Simulation summary

Formula  Space group  Method  Remark  Bulk over shear modulus  Longitudinal sound speed [km/s]  Transverse sound speed [km/s]  Mean sound speed [km/s]  Debye temperature [K]  Minimum lattice thermal conductivity [W/(m K)]
tetragonal Ba4YZn5  P4/mmm  r2SCAN meta-GGA  metallic, and in good metals electrons carry most of the heat  1.56  3.18  1.87  2.07  197  0.39
tetragonal Br2CoO2Sr2  I4/mmm  r²SCAN+U+rVV10  -  1.48  4.33  2.58  2.86  317  0.73